First-principles data

Crystal & Space group & Case & lab value & Method & Result \\
\hline
Pb$_2$NiF$_6$ (lead nickel fluoride) & P-3, #147 & in the Sn$_2$NiF$_6$ lattice & - & r2SCAN+rVV10 & net magnetization 0.22 μ_B/atom \\
barium zirconate & I4/mcm, #140 & +4.5% shear, axes [110] and [001] & - & LDA & strain energy per atom 7.435 meV per atom; shear stress τ 3.892 GPa \\
B$_3$AlP$_3$As & Amm2, #38 & 3 GPa & - & r2SCAN & longest As–neighbour distance in the first coordination sphere 2.253 Å; ΔV/V -2.244 % \\
BaTl$_2$Te$_4$ (barium thallium telluride) & Cccm, #66 & - & - & r2SCAN & cell length a 7.331 Å; b lattice parameter 12.21 Å; unit-cell edge length c 12.42 Å; mass density 6.314 g/cm^3; mean distance to the closest neighbouring atom 2.977 Å \\
ordered Mg$_{0.4}$Hg$_{0.4}$Zn$_{0.2}$S & R3m, #160 & under biaxial strain of -0.75% in the (11-20) plane & - & MACE-MPA-0 (machine-learned potential) & V/N 24.0 Å³/atom \\
ordered Cd$_{0.25}$Hg$_{0.75}$O & Pm, #6 & (010) in-plane biaxial strain of +2%, no out-of-plane cell relaxation & - & HSE06+D3(BJ) & lowest ω$_{opt}$(Γ) (< 0 if imaginary) -39.24 cm-1 \\
Al5P4Sb & I-4 & -1.5% biaxial strain in the (001) plane & - & r2SCAN & strain energy per atom 4.084 meV per atom; average in-plane stress (tensile positive) -2.009 GPa \\
ScBN$_2$ & R3m, #160 & - & - & MACE-MPA-0 (machine-learned potential) & formation enthalpy -0.77 eV atom⁻¹ \\
aluminum antimonide & P4$_2$/mnm, #136 & - & - & PBEsol & lowest ω$_{opt}$(Γ) (< 0 if imaginary) 11.86 cm-1 \\
ordered IrIn$_{0.5}$Al$_{0.5}$ & P4/mmm, #123 & - & - & PBEsol & elastic-constant Debye temperature T$_D$ 337.2 K \\
ordered In$_{0.8}$Al$_{0.2}$As & I-4m2, #119 & - & - & LDA & V/N 26.4 Å³/atom \\
calcium peroxide & Pa-3, #205 & - & CaO2 (I4/mmm): formation enthalpy = -157.5 kcal/mol & r2SCAN+D3(BJ) & formation enthalpy -2.15 eV atom⁻¹ \\
CuHf$_2$As$_3$ (copper hafnium arsenide) & P-4m2, #115 & in the CuHf$_2$Sb$_3$ lattice & - & r2SCAN & mean distance to the closest neighbouring atom 2.828 Å; average As-site bond length (first coordination sphere) 2.907 Å \\
CoPdSi2 & Pmc21 & - & - & HSE06 & V/N 12.9 Å³/atom \\
VFeCoGa & F-43m & -0.8% biaxial strain in the (001) plane & - & PBEsol & density of states N(E) averaged over approximately E$_F$ ± 0.2 eV 0.810 states/eV per atom; Fermi velocity averaged over the Fermi surface 1.480 10⁵ m/s; near-E$_F$ spin polarization 79.15 %; maximum spin magnetic moment on a single atom 0.554 Bohr magnetons; strain energy per atom 0.559 meV per atom; average in-plane stress (tensile positive) -0.946 GPa \\
intermetallic Ca$_2$Rh$_3$Zn & R-3m, #166 & - & - & rVV10 & V/N 18.4 Å³/atom \\
ordered Zn$_{0.25}$Hg$_{0.75}$S$_{0.5}$Te$_{0.5}$ & R3m, #160 & in the CdHg$_3$S$_2$Te$_2$ lattice & - & r2SCAN & calculated bandgap energy 0.00 eV \\
Ga2C & P63/mmc & - & - & r2SCAN & V/N 13.7 Å³/atom \\
intermetallic YAg$_2$Ga$_2$ & Fmmm, #69 & - & - & BEEF-vdW & calculated bandgap energy 0.00 eV \\
LiRhF4 & Cmmm & -1.2% uniaxial strain along [010] & - & PBEsol & V/N 11.3 Å³/atom \\
ordered Sc$_{0.25}$Ga$_{0.5}$Al$_{0.25}$N & Amm2, #38 & under uniaxial strain of +1.5% in the [100] direction & - & evGW0@r2SCAN & calculated bandgap energy 3.78 eV \\
Ag2SeI4 & I4/m & - & - & GFN1-xTB (tight binding) & calculated bandgap energy 2.59 eV \\
ordered AgBr$_{1.5}$Cl$_{0.5}$ & Pm, #6 & - & - & PBEsol+D3(BJ) & density of states N(E) averaged over approximately E$_F$ ± 0.2 eV 0.697 states/eV per atom \\
InAlS$_3$ (indium aluminum sulfide) & R3m, #160 & under biaxial strain of +0.75% in the (0001) plane & - & LDA & V/N 21.2 Å³/atom \\